First-principles data

LDA+SOC run on UCo2P2 in P4/nmm finished: magnetic moment = 0.2 μB/atom
DFT (r2SCAN) run on FeBe5 in F-43m, no. 216, -3% uniaxial strain parallel to [001] finished: magnetic moment = 0.3 μB/atom
DFT (r2SCAN) run on SnCrRbSe4 in P1, no. 1, P1 ordering, 56% unlike pairs finished: magnetic moment = 0.4 μB/atom
PBEsol+SOC run on Ir3PuB2 in P6/mmm, no. 191 finished: magnetic moment = 0.8 μB/atom